[r2SCAN ΔSCF on r2SCAN+rVV10 geometries] pristine (001) facet of m-HfO2, surface O atom (bonded to 2 Hf, and to Al of the adsorbate; 0.1 Å above the adsorbate-free surface's top heavy atom; O-Hf 2.03 to 2.19 Å, O-adsorbate Al 1.83 Å) beside reacted AlEt3 (split into C4H10Al (on Hf and O) and C2H5 (on Hf)), areal coverage of 0.95 per square nanometer (remark: its lab check passed, but had no case like this; the surface is metastable, as it has a lower form; other products may be lower): O 1s BE (vs. E_vac of the adsorbate-free surface, one-point calibration to experiment) = 535.96 eV, oxygen 1s core-electron binding energy shift (ΔCEBE) from the same level in the substrate = -0.09 eV, initial-state contribution to the O 1s core-level shift relative to the substrate peak = -0.32 eV, core-hole screening contribution to the O 1s BE shift relative to the substrate signal = 0.23 eV
[HSE06 ΔSCF on r2SCAN+rVV10 geometries] α-cristobalite SiO2(101) slab with single (Q3) silanols at a coverage of 4.9 nm⁻², surface O atom (bonded to Si, and to Zr of the adsorbate; 0.2 Å above the adsorbate-free surface's top heavy atom) beside the adsorbed product of the step O-Zr(MeCp)2(OMe)* + O3 → O-Zr(MeCp)(OMe)(MeCpO3)* (earlier: Zr(MeCp)2Me(OMe) binds at O-H and loses Me as CH4), areal coverage of 0.61 per square nanometer (remark: its lab check passed, but had no case like this; the product may have lower forms): O 1s BE (vs. E_vac of the adsorbate-free surface, one-point calibration to experiment) = 536.98 eV, oxygen 1s core-electron binding energy shift (ΔCEBE) from the same level in the substrate = -0.97 eV
[r2SCAN ΔSCF on r2SCAN+rVV10 geometries] OH-terminated m-ZrO2(-111) (4.5 bridging OH nm⁻²), surface O atom (bonded to 3 Zr, and to Hf of the adsorbate; 1.0 Å below the adsorbate-free surface's top heavy atom) beside the adsorbed product of the step O-Hf(NEtMe)3* + H2O → O-Hf(NEtMe)2(OH)* + HNEtMe (earlier: Hf(NEtMe)4 binds at O-H and loses NEtMe as HNEtMe), areal coverage of 0.75 per square nanometer (remark: its lab check passed, but had no case like this; the product may have lower forms): O 1s BE (vs. E_vac of the adsorbate-free surface, one-point calibration to experiment) = 534.61 eV, oxygen 1s core-electron binding energy shift (ΔCEBE) from the same level in the substrate = -0.06 eV, initial-state contribution to the O 1s core-level shift relative to the substrate peak = -0.07 eV, core-hole screening contribution to the O 1s BE shift relative to the substrate signal = 0.01 eV
[HSE06 ΔSCF on r2SCAN+rVV10 geometries] (0001) face of alpha-phase Al2O3, hydroxylated to 5.1 terminally bound and 5.1 bridge-bonded OH per nm², surface O atom (bonded to Al, and to Si of the adsorbate; level with the adsorbate-free surface's top heavy atom) beside the adsorbed product of the step O-H* + SiMe3(NMe2) → O-SiMe3* + HNMe2, areal coverage of 0.73 per square nanometer (remark: its lab check passed, but had no case like this; the product may have lower forms): O 1s BE (vs. E_vac of the adsorbate-free surface, one-point calibration to experiment) = 535.99 eV, oxygen 1s core-electron binding energy shift (ΔCEBE) from the same level in the substrate = -0.50 eV